Compound  System  Theory  Remark  Shift of the vacuum level by the adsorbate (relative to the adsorbate-free surface) [eV]
SiO₂(101) (α-cristobalite, single SiOH: 4.9 nm⁻²)  adsorbed product of the step O-Hf(MeCp)2(OMe)* → O-HfH(MeCp)2* + H2C=O (earlier: Hf(MeCp)2Me(OMe) binds at O-H and loses Me as CH4), coverage 0.61 × 10¹⁴ cm⁻²  r2SCAN on r2SCAN+rVV10 geometries  the product may have lower forms  -0.80